Calculated properties

cubic Ag3Ge5P6 (space group I-43m) | r²SCAN | max. polar LO freq. 389 1/cm
tetragonal Ag2ScGaSe4 (space group I-4) | r2SCAN+rVV10 and r2SCAN | position of the strongest Raman peak 169 1/cm | Raman peak area percent (strongest line) 47 | Raman efficiency of the strongest peak 2900 ×10⁻⁹ per cm per sr | spectrally integrated Raman efficiency (all bands) 6300 ×10⁻⁹ per cm per sr | mean ε∞ 6.95
orthorhombic Mg2VO3 (space group Immm), at T = 600 K | r2SCAN+U | frequency below which phonons contribute 50% of κL in 100 nm grains 195 1/cm | frequency below which phonons contribute 90% of κL in 100 nm grains 368 1/cm
SrLaAsSe (space group R3m) | r2SCAN+rVV10 | highest phonon frequency ω_max 210 1/cm | highest zone-centre LO frequency 210 1/cm | centroid of the phonon DOS 122 1/cm | ΘD from the first moment of the phonon DOS 234 K | largest frequency gap in the phonon band structure 0 1/cm | phonon zero-point energy EZP 22.7 meV per atom